DFT results

Formula, Symmetry, Case, Functional, Work function [eV]
Ti₂Mo intermetallic, I4/mmm, "(001) surface, 14.1 Å film", TM, 3.6